TiN(111) with θ(O) = 1 at the next N sites and θ(H) = 1/3 on top of the O, bis(ethylbenzene)molybdenum adsorbed, supercell area of 1.62 nm² by rev-vdW-DF2//r2SCAN+rVV10 (remark: not checked against measurements) -> molecular ΔE$_{ads}$ (negative for binding) -1.19 eV
W(110) (clean surface), isopropoxodimethylaluminium adsorbed on a full inhibitor layer of aniline (bound by aniline → C6H6N* + ½ H2; 2.7 per nm²), supercell area of 1.48 nm² by r2SCAN+rVV10 (remark: not checked against measurements) -> molecular ΔE$_{ads}$ (negative for binding) -1.36 eV
β-Si$_3$N$_4$(0001) with Si-H and NH surface densities of 6.0 and 6.0 nm⁻², (cyclopentadienyl)tris(dimethylamido)hafnium adsorbed, supercell area of 1.50 nm² by r2SCAN+rVV10 (remark: not checked against measurements) -> molecular ΔE$_{ads}$ (negative for binding) -0.77 eV
a-HfO$_2$ (F coverage: 6.7 nm⁻²), MoCl5 adsorbed on a full inhibitor layer of butanethiol (bound by BuSH + F* → C4H9S* + HF; 4.2 per nm²), less one molecule per cell,, supercell area of 1.19 nm² by optB88-vdW//r2SCAN+rVV10 (remark: not checked against measurements; one patch of a glass that a learned potential made; the slab has a lower form) -> molecular ΔE$_{ads}$ (negative for binding) -1.21 eV
amorphous SiO2 with 4.1 OH per nm², trihydrido(trimethylamine)aluminium adsorbed on a full inhibitor layer of (dimethylamino)trimethylsilane (bound by SiMe3(NMe2) + H* → SiC3H9* + C2H7N; 2.8 per nm²), 1.45 nm² cell by rev-vdW-DF2//r2SCAN+rVV10 (remark: not checked against measurements; one patch of a glass that a learned potential made; the slab has a lower form) -> molecular ΔE$_{ads}$ (negative for binding) -0.39 eV
bare Ru(0001), H2 adsorbed on a full inhibitor layer of pivalic acid (bound by tBuCOOH → C5H9O2* + ½ H2; 3.8 per nm²), 1.57 nm² cell by rev-vdW-DF2//r2SCAN+rVV10 (remark: r2SCAN+rVV10 missed its lab check on layers' densities and losses; a bond of the adsorbed molecule is much longer than in the gas) -> molecular ΔE$_{ads}$ (negative for binding) -0.48 eV
bare Cu(111), triisobutylaluminium adsorbed on a full inhibitor layer of aniline (bound by aniline → C6H6N* + ½ H2; 5.4 per nm²), less one molecule per cell,, 1.48 nm² cell by r2SCAN+rVV10 (remark: not checked against measurements) -> molecular ΔE$_{ads}$ (negative for binding) -0.66 eV